Calculated properties

- the second intermediate in the aqueous cleavage of the Si-O bond of Si(CH3)2-O in the ring Si(CH3)2O(SiH2O) (a cluster model of a low-k organosilicate) by HF with H3O⁺, 3 further explicit waters, etchant at 1 mol/L, its parts already together, associative path; at this point: adduct: B3LYP-D4/C-PCM Si–O distance to the leaving group 1.844 angstrom, length of the new Si-F bond 1.780 angstrom, angle between the newly bound group and the leaving group at the reaction center 83 °
- clean (110) surface of tungsten, C atom (bonded to 2 H, C and Zn) of intact adsorbed ZnEt2, coverage 0.88 per nm²: r2SCAN+rVV10 (remark: at best metastable, as a reacted form is lower) shortest C–H bond 1.09 angstrom, maximum C–H bond length 1.10 angstrom, interatomic distance between bonded C atoms 1.52 angstrom, carbon–zinc bond length 1.98 angstrom, Δz above the uppermost heavy atom of the adsorbate-free surface 3.6 angstrom
- Zr diffusion along the Σ13 (320)[001] symmetric tilt grain boundary in fcc Cu: RPBE (remark: the same calculation in r2SCAN missed its lab check; may depend on the cell's width) change in diffusion activation energy from bulk to boundary (direction of lowest activation energy) -0.06 eV, E_a,gb(min) − E_a,bulk + ΔE_seg -1.10 eV
- a bilayer of α-In2Se3-type Al2Se3 (fourfold side down) in AbBcA BcCaB stacking, sites lettered from the bottom, anions in capitals: rev-vdW-DF2 (remark: not checked against measurements; rough, as the gap is nearly or fully closed) out-of-plane potential difference (top minus bottom, in vacuum) -3304.0 mV, rigid-layer shear mode frequency 14.4 1/cm, rigid-layer compressional mode frequency 25.9 1/cm
- wurtzite-phase Zn₀.₆₇Mg₀.₃₃O (0001) layer between two grounded Ti (0001) contacts, 8 cation planes thick, ordered alloy with zigzag chains of the rarer cation, hcp Ti strained to fit the film, single domain: LDA on r2SCAN+rVV10 geometries (remark: not checked against measurements; an electrode reconstructed; an interface reacted; a band edge is near the Fermi level in r2SCAN+rVV10, so carriers may spill into the film) electric field across the film thickness (negative when opposing the polarisation) 1.2 MV/cm
- one Ar atom on free-standing monolayer 1H-MoS2 with a hole of one ring (three Mo and three S columns), in its physisorption well: r2SCAN+rVV10 distance from the centre plane of the sheet 0.01 angstrom, lateral separation from the defect centre 0.05 angstrom, net Bader charge of argon -0.05 e, nearest-neighbor distance from guest Ar to sheet Mo 3.61 angstrom, maximum displacement of the membrane atoms 0.02 angstrom, total magnetic moment μ_tot (spin contribution) 0.00 Bohr magnetons
- amorphous InGaZnO₄, Zn atom (bonded to 4 O; 3.71 Å from the defect) at an O vacancy holding one H (charge -1; as H on metal; the missing O was bonded to 3 In and 1 Zn; nearest metals In at 2.1 Å, In at 2.1 Å, In at 2.4 Å, Zn at 2.4 Å and Zn at 3.0 Å): HSE06 on r2SCAN geometries (remark: such values missed their lab check; a learned potential made the glass; it may ionize in a larger cell; metals trap two of the electrons, and in HSE06 such forms are almost never as stable as charge +1) ⁶⁷Zn quadrupolar coupling constant C_Q 23.7 MHz
- amorphous In-Zn oxide (In:Zn = 1:5), Zn atom (bonded to 4 O; 2.17 Å from the defect) at an O vacancy holding two H (charge +2; as one H on metal and a hydroxyl; the missing O was bonded to 4 Zn; nearest metals Zn at 1.9 Å, Zn at 2.0 Å, Zn at 2.2 Å, Zn at 2.4 Å and Zn at 2.7 Å): r2SCAN (remark: such values missed their lab check; a learned potential made the glass; the sign means little, as η is near 1) ⁶⁷Zn quadrupolar coupling constant C_Q 10.8 MHz, EFG asymmetry parameter η 0.97
- α-Al2O3 [R-3c], Ir on Al's site, charge +3, spin 3/2, about C3 symmetry, nucleus: O with 4 Al at 1.84 to 2.03 Å, 3.49 Å from the atom with the most spin, mean of 3 alike: r2SCAN on HSE06 geometries (remark: in a test radical the isotropic part was over 25% off the all-electron value) isotropic ¹⁷O HFCC -1.86 MHz, axial component of the ¹⁷O hyperfine tensor, (A∥ − A_iso)/2 -1.70 MHz
- Ti_Al substitutional defect at the 180° DW on (101̄0) in wz-AlN, the zigzag inversion boundary IDB*, charge +1, one defect per 185 Å² of wall, wall moving held flat: PBEsol on r2SCAN+rVV10 geometries (remark: not checked against measurements) pristine-wall migration barrier for the same area of wall 5.594 eV
- cobalt disilicide [Fm3̄m, #225], Sc on the Si site (Sc_Si): RPBE on r2SCAN geometries (remark: not checked against measurements) Sc impurity formation energy, referenced to bulk Sc and bulk Si 0.49 eV
- 4H-carborundum [P6₃mc, #186], vacancy–F complex (v_Si–Fᵢ), 4H polytype, charge -2, Cs symmetry, local vibrational mode: the only one, mainly a stretch of C-F: PBEsol at r2SCAN's lattice (remark: may lie within the host's longitudinal optical band) harmonic frequency 953 1/cm